CdZnTe2 [R3m], +3.38% [1-100]/[11-20] shear strain / SevenNet-l3i5 (machine-learned potential) / energy relative to the unstrained cell: 2.009 meV/atom / shear stress: 0.579 GPa